| Crystal | Space group | Case | Theory | Hole conductivity effective mass (directional harmonic mean) [mₑ] |
|---|---|---|---|---|
| CuZn2GaS4 | I-42m | +1% uniaxial strain along [001] | PBE+rVV10L | 0.429 |